DFT results

[r²SCAN+rVV10] MnHfF8 (C2/c): K_0 = 94 GPa
[r2SCAN] NiFe2NbO6 (R3): cell volume per atom = 10.5 Å³/atom
[r²SCAN (on a learned potential's structures, which DFT didn't relax again where its forces were small, with any size correction from that potential's own relaxations)] Na2SiO3 (Cmc21), ion: Na, by: vacancy, directions: 1: migration energy for vacancy-mediated Na diffusion along the most favorable pathway = 0.27 eV
[r²SCANh] TiSi2O6 (C2/c): net spin moment = 0.00 μB per atom
[r²SCAN+rVV10] Zn2SnS4 (I-42m): formation energy from the elements = -0.73 eV per atom
[PET-MAD] Ba3Al4O9 (C2), temperature: 1200: mean CLTE, 300 K to 1200 K (MD, universal potential) = 9.1 ppm/°C, thermal expansion anisotropy (max − min over the cell axes) from 300 K to 1200 K in MD with a universal interatomic potential = 9.6 ppm/°C
[r2SCAN] B2 YMg (Pm-3m), (210) surface: electron work function = 3.28 eV
[r2SCAN] MgPtCuIn (F-43m): formation energy from the elements = -0.46 eV per atom
[r2SCAN] NiPdF6 (R-3): elastic shear modulus = 37 GPa, Young's modulus = 90 GPa
[r²SCAN+rVV10] ordered Cs0.5Li0.5MnSb (I4mm): min(E_non-FM) − E_FM = -321 meV per magnetic atom
[r2SCAN] LaCo2Si3 (Cmcm): K_0 = 153 GPa
[r2SCAN] Ce3ZrO8 (P4/mmm): formation energy from the elements = -3.68 eV per atom
[r2SCAN] Na2ZnSi (Cmcm): cell volume per atom = 22.6 Å³/atom
[HSE06] CsYW2O8 (Pccm): theoretical E_gap = 5.97 eV
[PBE] double perovskite Ba2YBiO6 (Fm-3m): net spin moment = 0.00 μB per atom
[r²SCAN+U] LiLa2NiO6 (R-3): net spin moment = 0.10 μB per atom